{"formula": "δ-Pd2Al3", "sg": "P-3m1", "case": "Co(Pd), site fraction 1/18", "xc": "PET-OMat-S (machine-learned potential)", "substitution energy [eV]": 0.8}